tungsten molybdenum nitride (WMoN2) [#164]
functional: DFT-PBEsol
lattice constant a: 2.827 Å
unit cell dimension c: 5.696 Å

MoCoGe [P31m], Si substituting for Ge (next to 3 Co and 6 Mo), 1 in 9
functional: DFT-PBE
lattice constant a: 6.076 Å
unit cell dimension c: 3.810 Å
average of the 9 shortest interatomic distances from the doping site: 2.494 Å
change in cell volume per atom: -0.679 %

B6P5As [#8]
functional: DFT-r2SCAN
lattice constant a: 10.73 Å
lattice parameter b: 3.234 Å
unit cell dimension c: 9.150 Å
lattice angle β of the conventional cell: 115.2 °

Ta-W-Co compound TaWCo6 [#187]
functional: DFT-PBEsol
lattice constant a: 5.071 Å
unit cell dimension c: 4.069 Å